First-principles data

Task: estimate the r²SCAN on HSE06 geometries result for a vacancy of O next to a vacancy of O in α-quartz SiO2 (space group P3221) (charge -1, spin 1/2, about C2 symmetry, nucleus: O with 2 Si at 1.62 Å, 6.03 Å from the atom with the most spin, mean of 2 alike) (remark: in a test radical the isotropic part was over 25% off the all-electron value).
Answer: a_iso(¹⁷O) -4.90 MHz and A_dip(¹⁷O) (A∥ = A_iso + 2A_dip) -0.16 MHz

Task: estimate the DD-PBE0 on HSE06 geometries result for a substitutional Au impurity at the Hf site (Au_{Hf}) in m-hafnium(IV) oxide (charge +2, spin 1/2, about C1 symmetry, nucleus: O with 3 Hf at 2.06 to 2.11 Å, 2.59 Å from the atom with the most spin).
Answer: a_iso(¹⁷O) -12.8 MHz, A_dip(¹⁷O) (A∥ = A_iso + 2A_dip) -17.4 MHz, ¹⁷O nuclear quadrupole coupling e²Qq/h -0.95 MHz and spin-up minus spin-down electron count in the atom's Voronoi cell 0.102 electrons

Q: What does r²SCAN on HSE06 geometries give for the F–vacancy complex (F_{O}–V_{Al}) in α-aluminum(III) oxide (charge -1, spin 1/2, about C1 symmetry, nucleus: O with 4 Al at 1.86 to 2.08 Å, 2.3 Å from the atom with the most spin) (remark: in a test radical the isotropic part was over 25% off the all-electron value)?
A: The a_iso(¹⁷O) is -34.5 MHz and the A_dip(¹⁷O) (A∥ = A_iso + 2A_dip) is -22.2 MHz.

Q: What does HSE06 give for a substitutional La impurity at the Zr site (La_{Zr}) in HfZrO4 (hafnium zirconate) (space group Pc, no. 7) (polar orthorhombic phase, Hf and Zr in alternate (001) planes, charge +2, spin 3/2, about C1 symmetry, nucleus: O with 1 Hf at 2.09 Å, 1 O at 2.09 Å, 1 Zr at 2.14 Å and 1 La at 2.32 Å, 5.2 Å from the atom with the most spin) (remark: a lower, rearranged state exists; the ground state is unsure; the defect's images may have set the spin's place)?
A: The a_iso(¹⁷O) is -19.7 MHz, the A_dip(¹⁷O) (A∥ = A_iso + 2A_dip) is -29.0 MHz, the ¹⁷O nuclear quadrupole coupling e²Qq/h is -9.07 MHz, the η_EFG is 0.37, the spin-up minus spin-down electron count in the atom's Voronoi cell is 0.532 electrons and the integrated s spin density inside the atomic PAW sphere is 0.011 electrons.

Task: estimate the r²SCAN on HSE06 geometries result for a substitutional Au impurity at the Ga site (Au_{Ga}) in InGaZnO4 (indium gallium zinc oxide) (space group P2/m, no. 10) (Ga and Zn ordered in rows, charge +1, spin 1/2, about Cs symmetry, nucleus: O with 2 Zn at 2.00 Å, 1 Ga at 2.10 Å and 1 Au at 2.24 Å, with the most spin) (remark: in a test radical the isotropic part was over 25% off the all-electron value).
Answer: a_iso(¹⁷O) -84.7 MHz and A_dip(¹⁷O) (A∥ = A_iso + 2A_dip) -74.8 MHz

Q: What does DD-PBE0 on HSE06 geometries give for a substitutional Si impurity at the Zr site (Si_{Zr}) in monoclinic zirconium(IV) oxide (charge -1, spin 1/2, about C1 symmetry, nucleus: O with 1 Si at 1.69 Å and 2 Zr at 2.15 to 2.16 Å, 1.69 Å from the atom with the most spin)?
A: The a_iso(¹⁷O) is -30.6 MHz, the A_dip(¹⁷O) (A∥ = A_iso + 2A_dip) is -8.07 MHz, the ¹⁷O nuclear quadrupole coupling e²Qq/h is 2.37 MHz and the spin-up minus spin-down electron count in the atom's Voronoi cell is 0.047 electrons.

Task: estimate the HSE06 result for a substitutional Cr impurity at the Zn site (Cr_{Zn}) in ZnO (zinc monoxide) (charge +2, spin 1, about C3v symmetry, nucleus: O with 4 Zn at 1.94 to 1.99 Å, 3.77 Å from the atom with the most spin, mean of 3 alike).
Answer: a_iso(¹⁷O) -0.30 MHz, A_dip(¹⁷O) (A∥ = A_iso + 2A_dip) -0.18 MHz, ¹⁷O nuclear quadrupole coupling e²Qq/h 0.37 MHz, η_EFG 0.65 and spin-up minus spin-down electron count in the atom's Voronoi cell 0.000 electrons

Task: estimate the r²SCAN on HSE06 geometries result for an oxygen divacancy (V_{O}–V_{O}) in hafnon (hafnium(IV) silicate) (charge +1, spin 1/2, about C2v symmetry, nucleus: O with 1 Si at 1.63 Å and 2 Hf at 2.14 to 2.22 Å, 3.51 Å from the atom with the most spin, mean of 4 alike) (remark: in a test radical the isotropic part was over 25% off the all-electron value).
Answer: a_iso(¹⁷O) -5.18 MHz and A_dip(¹⁷O) (A∥ = A_iso + 2A_dip) -1.88 MHz